Calculated properties

clean rutile GeO2(110) slab, ordered monolayer of the phosphonic acid C10H6F17O3P (R-PO(OH)2 → RPO3H* + H*, R = 1H,1H,2H,2H-perfluorodecyl, H* on a surface anion), coverage 3.74 molecules nm⁻², 2 per surface cell / rev-vdW-DF2 (remark: sensitive to the slab's thickness; a proton has passed between the heads, so the equation gives their average form) / number of gauche torsions along the tails, Ng 1 per cell / mean number of adsorbate–substrate bonds 1.5 per molecule / mean d(O_mol–Ge_surf) 1.93 angstrom
SiH2I2 adsorbed on Ni/Si-terminated NiSi(111) precovered with 1.9 Me-amd per nm², 1.54 nm² cell, Me-amd: N,N'-dimethylacetamidinate / rev-vdW-DF2 (remark: this method missed its lab check on clean surfaces; a pose with a barely broken bond is lower; an adsorbed state may be short-lived; it may split as it lands; the search may have missed a lower arrangement of the layer) / binding energy to the surface (negative if bound) -0.66 eV
H_i at the SiO2/Al0.25Ga0.75N interface for both polarities of Al0.25Ga0.75N, 1.5 Å into the amorphous SiO2 from interface 1, the metal face, (0001), of Al0.25Ga0.75N against SiO2, bonded to 1 N at charge +1, bonded to 1 Al at charge -1, Fermi level at the VBM of Al0.25Ga0.75N, against H2 molecules / HISS (remark: one site in one model; its depth differs with its charge; not checked against measurements) / ΔEf, charge state +1 -2.49 eV
N2H4(ads) on Ru(0001) at a preadsorbed hfac coverage of 1.3 nm⁻², 1.59 nm² cell, hfac: hexafluoroacetylacetonate / rev-vdW-DF2 / shortest interfacial N–Ru bond, adsorbate N to surface Ru 2.16 angstrom / max. N-H bond length (adsorbate) 1.04 angstrom / r(N–N) within the adsorbate 1.47 angstrom
amorphous Ga-Zn oxide (Ga:Zn = 5:1), Ga atom (neighbours O at 1.83, 1.87 and 1.89 Å; H at 1.56 Å; nearest metal Ga at 3.01 Å; 1.56 Å from the defect) at an O vacancy with one H 3.9 Å away (charge +1; as H on metal; the missing O was bonded to 3 Ga; the metals nearest to the vacant site are Ga at 1.8 Å, Ga at 2.1 Å, Ga at 2.4 Å, Ga at 2.9 Å and Ga at 3.2 Å) / LAK on r2SCAN geometries (remark: such values missed their lab check; a learned potential made the glass; the sign means little, as η is near 1) / C_Q(⁷¹Ga) -22.7 MHz / asymmetry parameter η of the electric field gradient tensor 0.94
B diffusion along the W(110)/N-terminated TiN(111) coincidence interface, 14:13 coincidence cell, rotation angle 0.8°, TiN strained by 0.8% and -2.2% / DFT-PBEsol (remark: the same calculation in r2SCAN missed its lab check; an idealized interface) / boron interstitial migration energy in the [-111] direction 2.73 eV / boron interstitial migration energy in the [1-12] direction 2.73 eV
non-crystalline In–Ga–Zn oxide with [In]:[Ga]:[Zn] = 3:2:1, free of defects / r2SCAN with semicore states (remark: such values missed their lab check; a learned potential made the glass) / ¹⁷O NMR quadrupolar coupling C_Q (mean absolute value, averaged over 8 melt-quench models) 3.73 MHz / ¹⁷O ⟨abs(C_Q)⟩ (min over 8 quenched cells) 3.62 MHz / average absolute oxygen-17 quadrupole coupling constant C_Q (largest of 8 quenched samples) 3.93 MHz / 1σ spread of the average magnitude of the ¹⁷O nuclear quadrupole coupling constant (C_Q) over 8 quenched structures 0.10 MHz / average absolute ⁶⁷Zn quadrupole coupling constant C_Q over 8 quenched models 21.6 MHz / mean size of the quadrupole coupling C_Q of ⁶⁷Zn, lowest of 8 quenched samples 20.8 MHz
a Si dangling bond (backed by two Si and one O) with added CH3 near the interface of HfO2/SiO2 on Si(001), 0.5 Å into the Si from interface 4, the lower (001) face of Si against SiO2 / HISS (remark: one site in one model; the site was built around H, so may be tight; a lower structure may be missing; its depth differs with its charge; not checked against measurements) / passivation reaction energy (negative if exothermic) exchanging atoms with graphite and H2 molecules (Fermi level at mid-gap of Si) -2.49 eV / passivation energy with CH4, releasing 1/2 H2 (negative if exothermic, Fermi level at Si midgap) -1.04 eV
HfZrO4 (Pc), Al on Hf's site next to Ti on Hf's site, an ordered alloy, in its lowest form at each charge / DFT-r2SCAN (remark: the pair may not be bound; not checked against measurements) / trap level Et − Ev (2-/3-) 4.34 eV / pressure dependence of the (-2/-3) level above EV, d(ET − EV)/dP 17 meV/GPa / pressure coefficient of the (-2/-3) transition level relative to the conduction band, as depth below the CBM -4 meV/GPa
N_O with added H near the a-Al2O3/a-InGa3Zn2O8 interface, 6.3 angstroms inside the InGa3Zn2O8 (amorphous) from interface 1 / TASK (remark: one site in one model; the passivant doesn't stay bonded at the defect; includes a wider rearrangement of the stack; an unsure charge correction; the same calculation in HSE06 missed its lab check) / (+5/0) charge transition level above the a-InGa3Zn2O8 VBM 1.66 eV / (+4/0) charge transition level above the a-InGa3Zn2O8 VBM 1.62 eV
amorphous In-Ga-Zn oxide (In:Ga:Zn = 5:1:6), Zn atom (bonded to 5 O; 3.85 Å from the defect) at interstitial H (charge -1; as a hydroxyl; nearest metals Zn at 2.6 Å, In at 2.7 Å, Ga at 2.8 Å, In at 2.9 Å and In at 2.9 Å) / LAK on r2SCAN geometries (remark: such values missed their lab check; a learned potential made the glass; it may ionize in a larger cell; metals trap two of the electrons, and in HSE06 such forms are almost never as stable as charge +1) / C_Q (e²qQ/h) of ⁶⁷Zn 22.6 MHz
alpha-Al2O3 (R-3c), Mg_{Al}–Hf_{Al}, charge +1, spin 1/2, about C1 symmetry, nucleus: Al with 6 O at 1.85 to 1.96 Å, 1.94 Å from the atom with the most spin / PBEsol on HSE06 geometries / aluminum-27 nuclear quadrupole coupling eQV_zz/h 3.05 MHz / net unpaired spin inside the atomic Voronoi polyhedron -0.003 electrons
BH3 adsorbed on Rh(111) already carrying 11.9 F adatoms per square nanometre, supercell area of 1.01 nm² / rev-vdW-DF2 / shortest interfacial B–Rh bond, adsorbate B to surface Rh 2.16 angstrom / shortest interfacial H–Rh bond, adsorbate H to surface Rh 1.69 angstrom / max. B-H bond length (adsorbate) 1.37 angstrom
Ce-doped anatase TiO2 (I41/amd) with 3.12% of the Ti sites substituted (9.1×10²⁰ cm⁻³), non-SOC calculation, ordered array of neutral impurities, host at its undoped r2SCAN lattice constants / DFT-r2SCAN (remark: not checked against measurements) / doping-induced valence band edge shift (aligned at the host cores) -0.019 eV / valence-band-edge spectral weight after doping 96 % / percentage contribution of cerium to the valence band maximum (VBM) 1.5 % / EC(doped) − EC(undoped) with the host cores aligned 0.029 eV / remaining spectral weight at the bottom of the conduction band 93 % / CBM weight on Ce 0.2 %
rutile TiO2, Ni_{Ti}, charge -1, spin 1/2, about C2h symmetry, nucleus: Ni with 6 O at 1.91 to 2.05 Å, part of the defect and with the most spin / DFT-HSE06 / net unpaired spin inside the atomic Voronoi polyhedron 0.965 electrons / spin-up minus spin-down s occupation in the atom's PAW sphere 0.006 electrons / site-projected net spin of p character (PAW sphere) 0.003 electrons / d contribution to the site's PAW-sphere spin magnetisation 0.948 electrons
reaction Ru(acac)3* + H* → Ru(acac)2* + Hacac* on Al-terminated RuAl(100) precovered with 11.2 H per nm², 1.61 nm² cell, Hacac: acetylacetone (enol), acac: acetylacetonate / rev-vdW-DF2 (remark: this method missed its lab check on clean surfaces' barriers; the barrier may be far too high, as the path may not begin at the reactant's lowest pose; a lower path, on which other bonds change too, may exist; the clean surface's value is doubtful; only an estimate, as no saddle converged; the clean surface's cell may differ in width; it binds differently on the clean surface) / ΔΔE_TS (covered − clean, each vs. gas phase) 0.81 eV
a-InGaZnO4 (low density, 5.24 g/cc), O atom (neighbours Zn at 2.06 Å (which has 4 O), Ga at 2.09 Å (5 O), In at 2.15 Å (3 O), In at 2.19 Å (5 O); 4.33 Å from the defect) at an O vacancy holding one H (charge 0; as H on metal; the missing O was bonded to 2 In and 1 Ga; nearest metals Ga at 1.9 Å, In at 2.3 Å, In at 2.4 Å, In at 2.9 Å and Ga at 3.2 Å) / LAK on r2SCAN geometries (remark: a learned potential made the glass; this form is never the stable one in HSE06) / s-like net spin within the atom's PAW radius 0.011 electrons / spin-up minus spin-down p occupancy of the atom's PAW sphere 0.066 electrons
Ti–O bond cleavage in Ti(OH)3-OTi(OH)3 (a cluster model of TiO2) by HF in aqueous solution, with 1 additional explicit H₂O, etchant 1 mol/L, path beginning with the incoming ligand binding to the metal / ωB97M-V/C-PCM//B3LYP-D4 (remark: this method missed its lab check; the metal has fewer neighbors than in many solids, so may react far more easily than its film; the metal may hold too few waters; ωB97M-V's barriers on metals are below measured ones; forms with a further bridge, which can be much lower, were left out) / Δ‡G at 25 °C (greatest increase from the reactants or any preceding local minimum) 73.0 kJ mol⁻¹ / decadic logarithm of the Eyring–Polanyi rate per bond in s⁻¹ at 25 °C with etchant at 1 mol dm⁻³ 0.0
gaseous N-methylmethanimine (MeNCH2), C atom (bonded to 2 H and N), isolated gas-phase molecule / all-electron r2SCAN ΔSCF on r2SCAN+rVV10 geometries / XPS chemical shift of C 1s vs. C bonded to 4 H in CH4(g) 1.02 eV
Zr(NEtMe)4 adsorbed on GaN(0001), with OH on three in four of the top Ga atoms and H2O on the rest, molecular adsorption, coverage 0.95 nm⁻² / rev-vdW-DF2//r2SCAN+rVV10 (remark: not checked against measurements; the slab has an unscreened polarization field; the surface is metastable, as it has a lower form; at best metastable, as a reacted form is lower in r2SCAN+rVV10) / ΔE_ads (negative means binding) -0.77 eV
bulk SnF4 (I4/mmm), etch reaction SnF4(s) + CH3CN(g) → SnF4(CH3CN)(g) / HSE06-D3(BJ)//r2SCAN+rVV10 (remark: only r2SCAN+rVV10 has a lab check's verdict) / energy change of the overall reaction per etched atom 0.96 eV
gas-phase reaction Hf(CH3O)4 + CH3CH2OH → Hf(CH3CH2O)(CH3O)3 + CH3OH / transition-state theory with Eckart tunneling on r2SCAN-D4//ωB97X-D3(BJ) (remark: the same calculation in ωB97M-V missed its lab check on rates; overstated, as the saddle lies below the reactants) / log₁₀ of the rate coefficient in cm³ molecule⁻¹ s⁻¹ at 100 °C in the high-pressure limit -11.3 / log₁₀ of the rate coefficient in cm³ molecule⁻¹ s⁻¹ at 200 °C in the high-pressure limit -12.0 / log₁₀ of the rate coefficient in cm³ molecule⁻¹ s⁻¹ at 300 °C in the high-pressure limit -12.4 / log₁₀ of the rate coefficient in cm³ molecule⁻¹ s⁻¹ at 400 °C in the high-pressure limit -12.7
the aqueous cleavage of the Si-N bond of Si(OH)3-NHSiH3 (a cluster model of silicon nitride) by OH⁻, 2 further explicit waters, etchant at 1 mol/L, associative path / DLPNO-CCSD(T)/CBS//B3LYP-D4 plus ωB97M-V/SMD solvation (remark: this method missed its lab check) / Gibbs energy change ΔG for forming the prereaction complex from the separated reactants at 25 °C -20.5 kJ mol⁻¹ / activation free energy from the separated reactants to the first transition state (Si–O bond formation) at 25 °C 34.1 kJ mol⁻¹ / ΔG for forming the first intermediate, an adduct, from the separate reactants at 25 °C 1.0 kJ mol⁻¹ / Gibbs free energy of the second transition state (H transfer) relative to the separated reactants at 25 °C 36.4 kJ mol⁻¹ / relative Gibbs energy of the adduct INT2 (25 °C, separated reactants as zero) 33.3 kJ mol⁻¹ / ΔG of the product complex vs. separated reactants (25 °C) -45.7 kJ mol⁻¹
amorphous In-Ga-O with In:Ga = 1:1, O atom (bonded to 1 In and 2 Ga; 2.58 Å from the defect) at an O vacancy holding two H (charge +2; as one H on metal and a hydroxyl; the missing O was bonded to 3 Ga; nearest metals Ga at 1.9 Å, Ga at 2.0 Å, Ga at 2.4 Å, In at 3.3 Å and Ga at 3.3 Å) / HSE06 on r2SCAN geometries (remark: such values missed their lab check; a learned potential made the glass) / C_Q (e²qQ/h) of ¹⁷O 6.13 MHz
beta-Ga2O3 (C2/m), Re on Ga's site, on the Ga site with 4 O neighbours at a mean 1.84 Å, net spin 0 μB at charge +4 and 1 μB at charge +3, in a metastable form at charge +3 / HISS (remark: this method missed its lab check) / trap level Et − Ev (4+/3+) 1.45 eV / trap depth Ec − Et (4+/3+) 3.94 eV
amorphous In-Zn-O with In:Zn = 1:5, metal with a share of the trapped electrons at an O vacancy holding one H (charge -1; with two electrons trapped on metals) / HSE06 ΔSCF on r2SCAN geometries (remark: not checked against measurements; a learned potential made the glass; most sites may ionize in a larger cell; some sites include a lasting rearrangement of the glass; most sites are probably less stable than at charge +1) / 1σ spread of the In 3d core-level binding-energy shift over 10 sites where that atom is In 0.16 eV / 1σ spread of the Zn 2p core-level binding-energy shift over 22 sites where that atom is Zn 0.38 eV
bare InP (110) surface, reaction Ga(C2H5)3(g) → Ga(C2H5)2* + C2H5* (dissociative adsorption; Ga(C2H5)2 goes to the P atom and C2H5 to the In atom) at two bonded surface atoms (bare In and bare P), cell area 1.47 nm² / rev-vdW-DF2//r2SCAN+rVV10 (remark: r2SCAN+rVV10 missed its lab check on barriers; a higher saddle may lie on the way) / intrinsic activation energy (adsorbed state to transition state) 0.42 eV / energy of the activated complex with the isolated reactants taken as zero -0.91 eV / activation energy of the backward reaction 0.42 eV
PtAl2 (Fm-3m), Mo_{Al} / DFT-r2SCAN / q_Bader(Mo) 0.83 e / atomic magnetic moment of molybdenum 0 Bohr magnetons / relaxation volume ΔV_rel 2.2 Å3 / d_min(Mo-Pt) 2.56 angstrom / d_min(Mo-Al) 2.96 angstrom
hydroxylated α-cristobalite SiO2(101) (single silanols, 4.9 OH/nm²), band of the bend of OH bonded to Si (mixed with the Si-O stretch of OH bonded to Si; the 3rd highest in wavenumber of 3 such; 2 modes per cell) at the reacting site before the step Sn-O-H* + HfCl4 → Sn-O-HfCl3* + HCl (earlier: SnCl4 binds at O-H and loses Cl as HCl, then H2O replaces the grafted group's Cl with OH, releasing HCl (three times)), 1.6 nm² surface cell / r2SCAN+rVV10 (remark: such values missed their lab check in r2SCAN+rVV10) / lowest harmonic frequency in the band 873 1/cm / highest harmonic normal-mode frequency within the band 900 1/cm / harmonic frequency (E ⊥ surface) 898 1/cm / ω_harm (E ∥ surface) 878 1/cm
wurtzite AlN (P63mc), Zr_{Al}–Hf_{Al}, charge +1, spin 1/2, about C1 symmetry, nucleus: Zr with 4 N at 2.04 to 2.10 Å, part of the defect and with the most spin / DFT-HSE06 / net unpaired spin inside the atomic Voronoi polyhedron 0.318 electrons / spin-up minus spin-down s occupation in the atom's PAW sphere 0.025 electrons / site-projected net spin of p character (PAW sphere) 0.014 electrons / d contribution to the site's PAW-sphere spin magnetisation 0.152 electrons / f-projected spin magnetization within the atom's PAW sphere 0.002 electrons
F_O in amorphous In-Ga-Zn-O (In:Ga:Zn = 1:4:1), O site, originally CN = 3 with r(O–Ga) = 1.82, 1.83 Å and r(O–Zn) = 2.02 Å / DFT-HSE06 (remark: a learned potential made the glass; not checked against measurements; one site in one model; it settled at another place or with other bonds; includes a lasting rearrangement of the glass) / Fermi level, counted upwards from the conduction band minimum, at which the ion takes two electrons and parts into a neutral O vacancy and a distant ion (charge +1) 0.24 eV
Ir(hfac)(CO)2 adsorbed on Ir(111) precovered with 11.2 Al per nm², 1.61 nm² cell, hfac: hexafluoroacetylacetonate / r2SCAN+rVV10//rev-vdW-DF2 (remark: the same calculation in rev-vdW-DF2 missed its lab check on clean surfaces; the surface itself rearranges; it may split as it lands; the search may have missed a lower arrangement of the layer) / binding energy to the surface (negative if bound) -6.49 eV